First-principles data

Compound & Symmetry & Theory & Shear modulus (Hill average) [GPa] & Young's modulus (Hill average) [GPa] & Elastic constant C11 [GPa] & Elastic constant C12 [GPa] & Elastic constant C13 [GPa] & Elastic constant C33 [GPa] \\
\hline
Li3Zr2Ir3B & R3m & PET-OMAD-S (machine-learned potential) & 48.01 & 129.5 & 252.0 & 128.8 & 79.90 & 218.1 \\